DFT results

Q: What does r2SCAN give for Ca5Rh2Bi (I4/mcm, no. 140)?
A: The minimum Rh–Rh interatomic distance is 2.64 angstrom, the closest Ca–Rh contact distance is 2.97 angstrom and the closest Ca–Bi contact distance is 3.38 angstrom.

Q: What does r2SCAN give for CoRh5Zn4 (P4/mmm, no. 123)?
A: The closest Co–Rh contact distance is 2.55 angstrom and the closest Rh–Zn contact distance is 2.57 angstrom.

Q: What does r2SCAN give for Fe2Co3 (C2/m)?
A: The closest Fe–Co contact distance is 2.42 angstrom and the minimum Co–Co interatomic distance is 2.45 angstrom.

Q: What does r2SCAN give for Sc5CoGa4 (P4/mmm, no. 123)?
A: The closest Sc–Co contact distance is 2.75 angstrom and the closest Sc–Ga contact distance is 2.87 angstrom.

Task: estimate the r2SCAN result for Ba2Zn5Sn (Cmcm).
Answer: minimum Zn–Zn interatomic distance 2.61 angstrom, closest Zn–Sn contact distance 2.77 angstrom and closest Ba–Zn contact distance 3.31 angstrom

Q: What does r2SCAN give for CsLiBaP2O7 (P21/c, no. 14)?
A: The closest P–O contact distance is 1.51 angstrom, the closest Li–O contact distance is 1.89 angstrom, the closest Ba–O contact distance is 2.62 angstrom and the closest Cs–O contact distance is 3.03 angstrom.

Task: estimate the r2SCAN result for LaIn(AsO4)2 (I-4, no. 82).
Answer: closest As–O contact distance 1.70 angstrom, closest In–O contact distance 2.28 angstrom and closest La–O contact distance 2.41 angstrom

Task: estimate the r2SCAN result for Ni2CoSb (P4/mmm, no. 123).
Answer: closest Co–Sb contact distance 2.60 angstrom and minimum Ni–Ni interatomic distance 2.60 angstrom